Q: What does HSE06+BSE give for scheelite-type YVO4 [I41/a] (-1.2% biaxial strain in the (100) plane)?
A: The E_B of the lowest-lying direct exciton is 0.982 eV, the energy of the lowest optically active exciton is 3.811 eV and the n at 589 nm including e–h interaction is 2.267.
In experiments on unstrained YVO4 (zircon type, I41/amd), the refractive index is 1.98 (at 589 nm, synthetic).

Q: What does RPA@PBEsol give for intermetallic Fe4Co3Mn [I4/mmm, no. 139] (remark: doubtful: it includes the strain energy of another functional's geometry)?
A: The formation enthalpy is -0.02 eV atom⁻¹.